Computed values

detailed balance with unit sticking on rev-vdW-DF2 predicts that H2 adsorbed on Mo(110) (remark: this method missed its lab check on binding energies) has a log10 of the rate constant for desorption in s⁻¹ at 200 °C of 10.5, a log10 of the rate constant for desorption in s⁻¹ at 300 °C of 11.1 and a log10 of the rate constant for desorption in s⁻¹ at 400 °C of 11.6.